Q: What does LAK on r2SCAN geometries give for an In atom (neighbours O at 2.07, 2.13, 2.21, 2.29, 2.39 and 2.51 Å; nearest metal Ga at 3.08 Å; 4.06 Å from the defect) at an O vacancy (charge +1; the missing O was bonded to 2 In and 1 Ga; nearest metals Ga at 1.3 Å, In at 2.3 Å, In at 3.0 Å, Zn at 3.1 Å and Zn at 3.6 Å) in amorphous phase of InGaZnO₄ (270 K/ps quench) (remark: not checked against measurements; a learned potential made the glass; it may ionize in a larger cell; the isotropic part lacks core polarization; this form is never the stable one in HSE06)?
A: The A_iso(¹¹⁵In) is 194 MHz, the smallest-magnitude principal value of the ¹¹⁵In hyperfine tensor is 191 MHz, the intermediate-magnitude principal value of the ¹¹⁵In hyperfine tensor is 192 MHz and the ¹¹⁵In A-tensor principal value (largest by absolute value) is 198 MHz.